Simulation summary

Within r2SCAN+rVV10, Ca₄Al₆O₁₃(100) on top of Cu₂HgSiTe₄(001) is found to have a work of separation of 0.56 J/m², a minimum distance across the interface d_min of 1.89 Å and an interface dipole Δ of -0.93 eV.
InGaP₂(100) [zincblende (110)] on top of CuBr(110) was studied in r2SCAN+rVV10, where its work of separation equals 1.11 J/m², its closest atomic contact across the interface equals 2.17 Å and its interface dipole Δ equals -0.28 eV.